{"compound": "germanium disulfide", "space_group": "I-42d", "method": "GLLB-SC", "electron band mass [mₑ]": 0.96}
{"compound": "CdPb₄SeTe₄", "space_group": "Imm2", "method": "PBEsol", "electron band mass [mₑ]": 0.21}
{"compound": "strontium metaniobate", "space_group": "P-31m", "system": "-2.4% biaxial strain in the (0001) plane, other dimensions held", "method": "PBEsol", "electron band mass [mₑ]": 1.30}
{"compound": "ferroelectric lithium tantalate", "system": "-1% uniaxial strain along [1-100]", "method": "HSE06", "electron band mass [mₑ]": 0.96}